First-principles data

Formula; Space group; Case; Method; Remark; Result
WO3; P21/c; Ta on W's site; DD-RSH-CAM; this charge state isn't settled; "distance between Ta and its nearest neighbor O in the +3 charge state 1.78 Å; Ta displacement from the ideal lattice site, charge state +3 0.86 Å; distance between Ta and its nearest neighbor O in the +2 charge state 1.81 Å; Ta displacement from the ideal lattice site, charge state +2 0.55 Å; distance between Ta and its nearest neighbor O in the -1 charge state 1.80 Å; Ta displacement from the ideal lattice site, charge state -1 0.04 Å"
ordered PbZr0.5Ti0.5O3; #160; tantalum atom occupying a lead lattice site (TaPb), lattice site of multiplicity 3 and Wyckoff letter a, bonded to 9 O, bond lengths averaging 2.77 Å; HSE06 hybrid DFT; this charge state isn't settled; "distance between Ta and its nearest neighbor O in the +3 charge state 1.88 Å; Ta displacement from the ideal lattice site, charge state +3 0.76 Å; distance between Ta and its nearest neighbor O in the +2 charge state 1.88 Å; Ta displacement from the ideal lattice site, charge state +2 0.79 Å; distance between Ta and its nearest neighbor O in the +1 charge state 1.93 Å; Ta displacement from the ideal lattice site, charge state +1 1.66 Å"